DFT results

crystal  system  functional  remark  result
Rh(111) under a methylated silica monolayer that faces it with 4 methyl groups per Si8O12 cell  as a model for low-κ dielectrics  r²SCAN  not checked against measurements; an idealized interface; one of the cells came out magnetic  Wad 0.073 J/m2
gas-phase EI fragmentation SnF4(NH3) + e⁻ → [SnF3(NH3)]⁺ + F + 2e⁻  -  B2GP-PLYP-D3(BJ)//ωB97X-D3(BJ)  not checked against measurements  0 K thermochemical threshold energy 12.51 eV
Si–N bond cleavage by aqueous OH⁻ in the silicon nitride cluster model Si(NHSiH3)3-NH2  1 M etchant, 3 more waters treated explicitly, associative channel  ωB97M-V/SMD//B3LYP-D4  this method missed its lab check; ωB97M-V's Si-N barriers are far below those from measured etch rates  gas-phase electronic energy component of the Gibbs free energy of activation at 25 °C -81.3 kJ/mol; solvation part of ΔG_act (continuum model, T = 25 °C) 64.0 kJ/mol; zero-point component ΔE_ZPE of the Gibbs activation energy at 25 °C 12.8 kJ/mol; thermal contribution to the activation enthalpy (excluding zero-point energy) at 25 °C -2.9 kJ/mol; entropic barrier −TΔS‡ at 25 °C 61.1 kJ/mol
amorphous InGaZnO4 of low density (4.75 g/cm³)  Zn atom (bonded to 3 O; 3.79 Å from the defect) at an O vacancy holding one H (charge -1; as H on metal; the missing O was bonded to 1 In, 1 Ga and 1 Zn; nearest metals In at 1.7 Å, Zn at 1.8 Å, Ga at 2.3 Å, In at 3.7 Å and In at 4.2 Å)  r²SCAN  such values missed their lab check; a learned potential made the glass; metals trap two of the electrons, and in HSE06 such forms are almost never as stable as charge +1  C_Q (e²qQ/h) of ⁶⁷Zn -51.2 MHz; EFG tensor asymmetry 0.61
gaseous SnCl2(OtBu)  name: (tert-butoxo)dichlorotin  ωB97M-V//ωB97X-D3(BJ)  the ion is at best metastable  cation energy change on optimisation from the neutral molecule's geometry -0.99 eV
GaMe3 adsorbed on fluorinated rutile SnO2(110), with 4.7 terminal F and 4.7 bridging F per nm²  coverage 0.78 per nm², reacted: split into GaCH3 (on F and O) and C2H6 (unbound), 2 Ga-C bonds opened and 1 C-C bond formed  rev-vdW-DF2//r2SCAN+rVV10  not checked against measurements; electrons probably enter the slab's conduction band, so it's sensitive to the cell and method; depends on the slab's thickness; other products may be lower  E_ads for reactive adsorption from the gas phase (negative if exothermic) -3.22 eV
adsorbate-free CoSi2(111) cut to expose an intact Si-Co-Si sandwich layer  surface Co atom (bonded to 7 Si, and to N of the adsorbate; 1.3 Å below the adsorbate-free surface's top heavy atom) beside intact adsorbed NO, areal coverage of 0.91 per square nanometer  RPBE ΔSCF on r2SCAN+rVV10 geometries  its lab check passed, but had no case like this; its calibration, in a metal, may not carry over  Fermi-referenced Co 2p3/2 XPS binding energy calibrated to a single measured peak 778.64 eV
atomic iodine adsorbed as a layer on Al/Ir-terminated IrAl(110)  slab area 1.02 × 10⁻¹⁴ cm² per cell  rev-vdW-DF2  not checked against measurements  average formation energy per adsorbate at a coverage of 6.8 nm⁻², relative to gas-phase I2 -1.47 eV; average formation energy per adsorbate at a coverage of 7.8 nm⁻², relative to gas-phase I2 -1.32 eV; average formation energy per adsorbate at a coverage of 8.8 nm⁻², relative to gas-phase I2 -1.03 eV